DFT results

Within DFT-HSE06, S on O's site next to Sn on Si's site in alpha-quartz SiO2 (P3221) (charge +3, spin 1/2, about C1 symmetry, nucleus: O with 1 S at 1.55 Å and 1 Si at 1.75 Å, 1.55 Å from the atom with the most spin) is found to have a smallest-magnitude principal value of the ¹⁷O hyperfine tensor of 6.46 MHz, a ¹⁷O principal hyperfine coupling constant (middle by magnitude) of 8.65 MHz, a largest-magnitude principal value of the ¹⁷O hyperfine tensor of -69.6 MHz and a core correction A$_{1c}$ to the ¹⁷O Fermi-contact hyperfine coupling of 21.0 MHz.